Simulation summary

rev-vdW-DF2 on r2SCAN+rVV10 geometries gives one Se atom on free-standing monolayer h-BN with a divacancy (remark: barely checked against measurements) an E$_{bind}$ at the global-minimum site (free-atom reference, bound states positive) of 5.67 eV and an energy relative to an adatom on the pristine sheet (at its deepest site) of -5.00 eV.
LAK with a full core hole on r2SCAN geometries predicts that an O atom (neighbours Ga at 1.86 Å (which has 4 O), Ga at 2.06 Å (4 O), In at 2.18 Å (6 O), In at 2.33 Å (6 O); 2.35 Å from the defect) at an O vacancy (charge 0; the missing O was bonded to 1 In and 2 Ga; nearest metals Ga at 1.6 Å, In at 1.7 Å, Ga at 2.4 Å, Zn at 2.6 Å and In at 3.4 Å) in amorphous In-Ga-Zn oxide (In:Ga:Zn = 3:1:1) (remark: such values missed their lab check; a learned potential made the glass) has an oxygen K-edge absorption threshold shift ΔE relative to the same atom in the absence of the defect of -0.07 eV and an O K-edge absorption centroid shift relative to the same atom without the defect of -0.28 eV.
r2SCAN-D4/SMD//B3LYP-D4 predicts that H$_{2}$O$_{2}$-mediated Mo–O bond scission in the MoO$_{3}$ model cluster MoO$_{2}$(OH)-OMoO$_{2}$OH in water without cleavage of the etchant's O–O bond (pathway with the entering group first bound to the metal, at 1 M etchant with 3 more explicit waters) (remark: this method missed its lab check; includes the metal's uptake of water; the metal may hold too few waters; forms with a further bridge, which can be much lower, were left out) has a ΔG of the reactant complex vs. separated reactants (25 °C) of -11.0 kJ mol⁻¹, a relative free energy ΔG of IM1 at 25 °C (bond still intact, new ligand other than water at the metal centre, separated reactants taken as zero) of 8.8 kJ mol⁻¹, a G$_{rel}$ of intermediate 2 after coordination of a new non-water ligand to the metal and before bond cleavage (25 °C, reference: separated reactants) of 4.3 kJ mol⁻¹, a TS3 free energy vs. free reactants (Mo-O bond rupture, 25 °C) of 23.9 kJ mol⁻¹ and a ΔG(separated reactants → product complex) at 25 °C of -3.8 kJ mol⁻¹.
ωB97M-V//ωB97X-D3(BJ) gives the gas-phase dissociative electron attachment e⁻ + RuCpCl(CO) → RuCpCl⁻ + CO (remark: not checked against measurements; far from the other functionals; a ground state's spin is unsure) a thermochemical threshold at 0 K of 0.47 eV.
hybrid DFT (HSE06) gives the V$_{\mathrm{Ga}}$-Sn$_{\mathrm{In}}$ associate in InGaZnO$_{4}$ (indium gallium zinc oxide) (space group P2/m) (cations ordered, energetically most favourable configuration at each charge) (remark: not checked against measurements) a shift of the defect formation energy on -1.5% hydrostatic volume change, q = -2, Fermi level pinned at the valence band maximum of 26 meV, a shift of the defect formation energy on +1.5% hydrostatic volume change, q = -2, Fermi level pinned at the valence band maximum of -62 meV, a formation energy at -2% (001) biaxial strain relative to the unstrained crystal, charge state -2, Fermi level at the valence band maximum of 265 meV, a formation energy at +2% (001) biaxial strain relative to the unstrained crystal, charge state -2, Fermi level at the valence band maximum of -357 meV, a change in defect formation energy at -1% strain under uniaxial stress along [100], charge state -2, Fermi level at the VBM of 15 meV and a change in defect formation energy at +1% strain under uniaxial stress along [100], charge state -2, Fermi level at the VBM of -22 meV.
rev-vdW-DF2 predicts that an ordered monolayer of the phosphonic acid C12H27O3P (R-PO(OH)2 → RPO3* + H2, R = dodecyl) on bare TiN(100) (remark: not checked against measurements; a small difference, which magnifies errors) has a reaction energy per additional molecule as coverage goes from 3.20 to 3.74 nm⁻² (negative if favourable) of -1.8 eV and a reaction energy per additional molecule as coverage goes from 3.74 to 4.48 nm⁻² (negative if favourable) of -2.6 eV.
optB88-vdW//rev-vdW-DF2 gives SiF adsorbed on Ni/Si-terminated NiSi(111) (periodic surface cell of 1.16 square nanometres) (remark: not checked against measurements; lies above a mixture of thinner and denser layers in rev-vdW-DF2) a mean formation energy per adsorbate at 5.2 per nm², referenced to HF(g), SiH$_{4}$(g) and H$_{2}$(g) of -1.54 eV.
LAK on r2SCAN geometries gives an O atom (bonded to 3 Zn; 3.75 Å from the defect) at interstitial H (charge +1; as a hydroxyl; nearest metals Zn at 2.4 Å, Zn at 2.6 Å, Zn at 2.6 Å, Zn at 2.6 Å and Zn at 2.7 Å) in amorphous Ga-Zn oxide (Ga:Zn = 1:5) (remark: such values missed their lab check; a learned potential made the glass) a ¹⁷O quadrupole coupling constant (C_Q) of 4.72 MHz.
transition-state theory on PBE0-D3(BJ) on r2SCAN+rVV10 geometries predicts that one H2O molecule in amorphous TiO2 (remark: not checked against measurements; a learned potential made the glass; may hold only below about 10^1 Pa; for the intact gas, which may also react with the glass; uncertain by an order of magnitude or more; a real film may be far more permeable; in some cells the gas reacts beyond the saddle, or a lower path may be missing, or the gas only turns or shifts at the saddle) has a decadic logarithm of the gas permeability coefficient in mol/(m s Pa), low-concentration limit, 25 °C, median of 5 model cells of -42.8.
RPBE on rescaled rev-vdW-DF2 geometries predicts that a single Ru_Mo defect on a site 0.7 Å under the stepped (321) surface of Mo (remark: the same calculation in rev-vdW-DF2 missed its lab check on pure metals) has a Ru-for-Mo substitution energy vs. solid ruthenium and molybdenum of 0.00 eV and an impurity segregation energy, E(this site) − E(same site type 4.0 Å deep) of -0.51 eV.
RPBE + transition-state theory with a kT/h prefactor predicts that a Ge3≡Ge• dangling bond near the GeO$_{2}$/Ge(001) interface (0.9 Å into the Ge from interface 1, total charge 0, reaction: Ge• + H2 → Ge-H + H) (remark: one path at one site in one model; not checked against measurements) has a lg(k$_{f}$/s⁻¹), ZPE-corrected, at 125 °C of -7.1 and a lg(k$_{f}$/s⁻¹), ZPE-corrected, at 400 °C of 1.3.
rev-vdW-DF2 gives an antiparallel-stacked HfSe$_{2}$ bilayer (interlayer sliding, AbC AcB → AbC BaC) (with +2% biaxial strain applied, stacking notation starts at the bottom, capitals mark anions) (remark: the same calculation in r2SCAN+rVV10 missed its lab check; sensitive to the choice of valence shells) a FK-model width of a shear domain boundary of 4.37 nm.
DFT-PBEsol gives the band of the bend of NH bonded to two Si (mixed with the antisymmetric Si-N stretch of NH bonded to two Si; the higher in wavenumber of 2 such; 9 modes per cell) on β-Si$_{3}$N$_{4}$(0001) surface terminated with 6.0 OH and 6.0 NH per nm² (slab model with a cell area of 1.5 nm²) (remark: such values missed their lab check in r2SCAN+rVV10) an intensity-weighted harmonic frequency ΣI_iω_i/ΣI_i of 1166 1/cm.
transition-state theory on optB88-vdW//r2SCAN+rVV10 gives the reaction WOCl4 → WOCl* + Cl* + Cl* + Cl* (in which further bonds part too) on bare W(110) (1.13 nm² cell, gas at 10 Pa) (remark: r2SCAN+rVV10 missed its lab check on sticking probabilities; an upper limit; no saddle was found; other bonds change too; the adsorbed molecule has a nearly broken bond) a log10(r$_{net}$ / s⁻¹) per site at 150 °C, competing reactions neglected of 4.1, a log10(r$_{net}$ / s⁻¹) per site at 250 °C, competing reactions neglected of 4.1, a log10(r$_{net}$ / s⁻¹) per site at 350 °C, competing reactions neglected of 4.1 and a log10(r$_{net}$ / s⁻¹) per site at 450 °C, competing reactions neglected of 4.0.
HSE06 on r2SCAN+rVV10 geometries predicts that a free-standing (111) film of 3 cation layers cut from polar orthorhombic (Pca21) HfO2 (polar axis c, with 4 H2O taken up on each face per 45 Å² cell) (remark: not checked against measurements; includes the effect of the field from its faces' net charge) has a slab energy in excess of the bulk crystal and free H$_{2}$O at 0 K, divided by the total area of both surfaces of -0.155 J m⁻² and an energy with respect to the bulk monoclinic (P21/c) phase and isolated H$_{2}$O at 0 K of 0.2 meV per cation.
TASK gives Ca1 Co2 Si2 (space group I4/mmm) (remark: not checked against measurements) a specific Sharvin conductance, (001) plane of 0.537 ×10¹⁵ S/m², a specific Sharvin conductance, (100) plane of 0.437 ×10¹⁵ S/m², a specific Sharvin conductance, (110) plane of 0.430 ×10¹⁵ S/m², a specific Sharvin conductance, (101) plane of 0.460 ×10¹⁵ S/m², a specific Sharvin conductance, (111) plane of 0.438 ×10¹⁵ S/m² and a direction-averaged specific Sharvin conductance of 0.470 ×10¹⁵ S/m².